DFT results

Q: What does ωB97M-V//ωB97X-D3(BJ) give for the gas-phase dissociative electron attachment e⁻ + SiCl2(NMe2)2 → SiCl2(NMe2) + NMe2⁻ (remark: not checked against measurements)?
A: The thermochemical threshold energy at 0 K is 3.77 eV.

Task: estimate the rev-vdW-DF2 result for TiBr4 adsorbed on Si-terminated C54-TiSi2(111) precovered with 8.8 Si per nm² (1.36 nm² cell).
Answer: net Bader charge on the adsorbate -0.20 e, work function change on adsorption 0.52 eV and highest harmonic wavenumber of the adsorbate 338 cm-1

Q: What does LAK on r²SCAN geometries give for a Ga atom (neighbours O at 1.83, 1.83 and 1.92 Å; nearest metal Ga at 2.61 Å; 4.38 Å from the defect) with the most spin in its sphere at an O vacancy holding one H (charge 0; as H on metal; the missing O was bonded to 3 Ga; nearest metals Ga at 1.8 Å, Ga at 1.9 Å, Ga at 2.3 Å, Zn at 3.1 Å and Zn at 3.2 Å) in amorphous Ga-Zn oxide (Ga:Zn = 1:1) (remark: not checked against measurements; a learned potential made the glass; the isotropic part lacks core polarization; this form is never the stable one in HSE06)?
A: The isotropic ⁶⁹Ga hyperfine coupling is 1660 MHz, the principal ⁶⁹Ga hyperfine value (smallest in size) is 1588 MHz, the principal ⁶⁹Ga hyperfine value (middle in size) is 1592 MHz and the principal ⁶⁹Ga hyperfine value (largest in size) is 1799 MHz.

Task: estimate the DFT-PBEsol result for ZrO2 in the antipolar Pbca structure with a cation-site Ge doping level of 18.8% (fully relaxed, single Zr26Ge6O64 SQS) (remark: not checked against measurements; the monoclinic phase is strongly distorted).
Answer: energy relative to the monoclinic phase 94.3 meV per formula unit

Task: estimate the optB88-vdW//rev-vdW-DF2 result for o-B3Ni4 (remark: not checked against measurements).
Answer: formation energy -0.23 eV per atom
Experiment gives it a formation enthalpy of -179.1 kJ/mol (orthorhombic, 298 K).

Task: estimate the HISS result for an Ir-for-Hf substitution (Ir(Hf)) in m-HfO2 (net magnetization 0 μB (q = -5), 1 μB (q = -6), metastable geometry for q = -5) (remark: the same atoms are lower as another defect; an unsure charge correction; from an extrapolated curve; such barriers missed their lab check, and real ones can be far lower).
Answer: Marcus capture barrier (electron capture at charge -5) 0.27 eV

Q: What does PBEsol (partly with r²SCAN force constants) + T-matrix and Boltzmann transport give for Li on Zn's site in wurtzite ZnO (P63mc) (charge -1, no free-carrier scattering, 1e20 defects/cm³) (remark: the same calculation in r2SCAN missed its lab check on dopants that give free carriers; the defect's scattering is probably a little low)?
A: The lattice thermal conductivity at 300 K (perpendicular to c) is 37.1 W/(m K) and the lattice thermal conductivity at 300 K (along c) is 40.4 W/(m K).

Task: estimate the r²SCAN-D4//ωB97X-D3(BJ) result for gaseous SnHBr2 (name: dibromohydridotin) (remark: not checked against measurements).
Answer: vertical ionization energy 8.80 eV, adiabatic ionization energy 8.05 eV, vertical electron affinity 2.44 eV, adiabatic electron affinity 3.19 eV and anion vertical detachment energy 3.50 eV